N on O's site next to N on O's site in InGaZnO4 (P2/m) (Ga and Zn ordered in rows, charge +1, spin 1/2, on the O site with 2 Ga and 2 Zn at a mean 1.99 Å and the O site with 2 Ga and 2 Zn at a mean 1.99 Å, about C2h symmetry) was studied in r2SCAN on HSE06 geometries, where its net spin on all the Ga atoms equals 0.01 electrons, its net spin on all the In atoms equals 0.00 electrons, its net spin on all the N atoms equals 0.81 electrons, its net spin on all the O atoms equals 0.09 electrons and its net spin on all the Zn atoms equals 0.10 electrons.